Simulation summary

r2SCAN+SOC gives Ta4PdPt5 in Amm2 a density of states within about 0.4 eV of the Fermi level of 0.573 states/eV per atom and an energy of mixing from Ta2Pd3 and Ta2Pt3 in the I4/mmm structure of -19.78 meV/atom.
DFT-PBEsol predicts that MoZr3Nb2N6 in P-6m2 (fixed HfZr3Nb2N6 cell) has a density of states within about 0.4 eV of the Fermi level of 0.476 states/eV per atom.